With HISS, we obtain for a Ge dangling bond (backed by two Si and one Ge) near the interface of SiO2 on relaxed Si0.75Ge0.25(001) (0.9 Å into the Si0.75Ge0.25 from interface 1, total charge +1, reaction: Ge-H → bare Ge + H in a nearby bond) (remark: one path at one site in one model; the same calculation in HSE06 missed its lab check) an energy of the transition state relative to the neutral passivated site alone and a hole at the valence edge of Si0.75Ge0.25 of 2.48 eV.